[DFT (r2SCAN)] K₂Sn₄SeS₇ (P1, #1) (remark: doubtful: the cells may differ in a second way, such as a distortion that only some of them made, so their differences needn't come from the stated change): energy of mixing from KSn2Se4 and KSn2S4 in the Cm structure = 1.934 meV/atom